{"compound": "willemite-II Si3N4", "method": "r²SCAN+D4", "ΔE relative to Fd-3m [meV atom⁻¹]": -53.36}
{"compound": "MgCdIn4O8", "space_group": "F-43m", "method": "DFT (PBEsol)", "electron band mass [mₑ]": 0.20}